Calculated properties

compound, functional, remark, result
B38Co12Mo50 metallic glass, DFT (r2SCAN), a learned potential made the glass, gravimetric density 8.626 g/cm³; mean coordination number ⟨r⟩ 11.6; bond length (mean) 2.526 Å; formation energy per atom -0.0819 eV atom⁻¹
a-Si0.74Sr0.26O1.74, a learned potential, -, specific mass 2.862 g/cm³; number of atoms per unit volume 66.13 atoms/nm³; mean cation coordination number 4.682
a-Ge14S35Sb15Se36, r²SCAN+rVV10, a learned potential made the glass, gravimetric density 3.869 g/cm³; elastic modulus (E) 15.6 GPa; mean coordination number ⟨r⟩ 2.49; bond length (mean) 2.395 Å; formation energy per atom -0.151 eV atom⁻¹
Ca45Mg23Zn12Zr20 metallic glass, DFT (r2SCAN), a learned potential made the glass, gravimetric density 2.712 g/cm³; mean coordination number ⟨r⟩ 12.0; bond length (mean) 3.468 Å; formation energy per atom 0.0518 eV atom⁻¹
a-Ga0.7Si0.3O1.65, r²SCAN+rVV10, a learned potential made the glass, gravimetric density 4.101 g/cm³; elastic modulus (E) 82.9 GPa; mean cation coordination number 4.42; bond length (mean) 1.821 Å; formation energy per atom -2.28 eV atom⁻¹
a-SiOxNy (N/(N+O) = 0.45), r²SCAN+rVV10, a learned potential made the glass, gravimetric density 2.636 g/cm³; elastic modulus (E) 146 GPa; mean cation coordination number 3.99; bond length (mean) 1.689 Å; formation energy per atom -1.97 eV atom⁻¹
a-Hf0.53Pb0.24Zn0.23O1.53, r²SCAN+rVV10, a learned potential made the glass, gravimetric density 8.537 g/cm³; elastic modulus (E) 86.5 GPa; mean cation coordination number 5.36; bond length (mean) 2.157 Å; formation energy per atom -2.83 eV atom⁻¹
amorphous Fe36Co34B30, DFT (r2SCAN), a learned potential made the glass, gravimetric density 7.577 g/cm³; mean coordination number ⟨r⟩ 12.0; bond length (mean) 2.386 Å; formation energy per atom -0.0350 eV atom⁻¹
B27Co6Cr9Fe58 metallic glass, DFT (r2SCAN), a learned potential made the glass, gravimetric density 7.155 g/cm³; mean coordination number ⟨r⟩ 12.0; bond length (mean) 2.429 Å; formation energy per atom 0.0309 eV atom⁻¹
amorphous Ti70Pb30 oxide, r²SCAN+rVV10, a learned potential made the glass, gravimetric density 5.636 g/cm³; elastic modulus (E) 75.6 GPa; mean cation coordination number 5.64; bond length (mean) 2.131 Å; formation energy per atom -2.87 eV atom⁻¹
amorphous Al59Si41 oxide, r²SCAN+rVV10, a learned potential made the glass, gravimetric density 2.709 g/cm³; elastic modulus (E) 103 GPa; mean cation coordination number 4.26; bond length (mean) 1.732 Å; formation energy per atom -3.07 eV atom⁻¹
B22Co63Zr15 metallic glass, DFT (r2SCAN), a learned potential made the glass, gravimetric density 7.872 g/cm³; mean coordination number ⟨r⟩ 11.9; bond length (mean) 2.499 Å; formation energy per atom -0.125 eV atom⁻¹
a-S0.3Te0.3Ge0.2Se0.2, r²SCAN+rVV10, a learned potential made the glass, gravimetric density 4.134 g/cm³; elastic modulus (E) 15.4 GPa; mean coordination number ⟨r⟩ 2.46; bond length (mean) 2.426 Å; formation energy per atom -0.107 eV atom⁻¹
B27Fe60Ti13 metallic glass, DFT (r2SCAN), a learned potential made the glass, gravimetric density 6.664 g/cm³; mean coordination number ⟨r⟩ 12.0; bond length (mean) 2.478 Å; formation energy per atom -0.0965 eV atom⁻¹
amorphous Ge48In9Se43, r²SCAN+rVV10, a learned potential made the glass, gravimetric density 5.112 g/cm³; elastic modulus (E) 40.4 GPa; mean coordination number ⟨r⟩ 3.29; bond length (mean) 2.534 Å; formation energy per atom -0.148 eV atom⁻¹
a-Si0.51Y0.25La0.18Zr0.06OxNy (N/(N+O) = 0.2), r²SCAN+rVV10, a learned potential made the glass, gravimetric density 4.301 g/cm³; elastic modulus (E) 97.4 GPa; mean cation coordination number 5.26; bond length (mean) 2.109 Å; formation energy per atom -2.99 eV atom⁻¹